- ordered HfTa0.5Nb0.5Re in C2/m, No. 12: DFT (PBEsol) calculated density 15.39 g/cm³, average nearest-neighbor distance 2.800 Å, mean Nb–neighbor distance (6 nearest neighbors) 2.687 Å, mean Ta–neighbor distance (6 nearest neighbors) 2.691 Å
- NaMgVO4 in Cmcm, No. 63: DFT (PBE) calculated density 3.130 g/cm³, average nearest-neighbor distance 1.840 Å, unit-cell parameter a 5.679 Å, unit cell dimension b 8.878 Å, lattice parameter c 6.828 Å, mean Na–neighbor distance (4 nearest neighbors) 2.339 Å